DFT results

TaW6 (space group I4/mmm), (101) surface, 9.4 Å film by HSE06 hybrid DFT (remark: doubtful: it includes the strain energy of another functional's geometry) -> surface energy 4.4 J/m²
HfZr2CN2 (110) surface (space group I4/mmm), 9.1 Å thick film by DFT (PBEsol) -> surface energy 1.7 J/m²